crystal; case; theory; remark; net GPC (Ni, 300 °C) [atoms/nm²]; net GPC (Ni, 400 °C) [atoms/nm²]
Cp2Ni/O3 thermal ALD process for Ni on a Ni(111) surface; doses: 10 Pa for 2 s then 100 Pa for 10 s, with 5 s purges; a mean-field microkinetic model on optB88-vdW//rev-vdW-DF2 (worse than guessing on published processes); "this model missed its lab check; the growth of metal is probably false, as such processes give oxides; the model has no sink for the precursor's carbon, so any that stays limits growth; saturation is unsure, as dense layers rebuild the surface; self-limited growth"; 2.0; 2.5